Computed values

crystal & symmetry & system & method & remark & quadrupole coupling eQVzz/h of ⁶³Cu [MHz] \\
\hline
monoclinic HfO$_2$ & P2$_1$/c, no. 14 & complex formed by interstitial Cu and a substitutional Zr impurity at the Hf site (Cu$_{\mathrm{i}}$–Zr$_{\mathrm{Hf}}$), charge 0, spin 1/2, about C1 symmetry, nucleus: Cu with 3 O at 1.95 to 2.19 Å, 1 Zr at 2.55 Å and 3 Hf at 2.63 to 2.74 Å, part of the defect, 2.55 Å from the atom with the most spin & DD-PBE0 on HSE06 geometries & not checked against measurements; this charge is never the stable one & -42.3 \\